formula; symmetry; method; remark; result
Zr5Al3; I4/mcm; PBEsol; the magnetic order is undecided; total magnetic moment per atom 0.04 μ_B/atom
BaFe3PtSb12; R-3; r2SCAN; -; incompressibility 93 GPa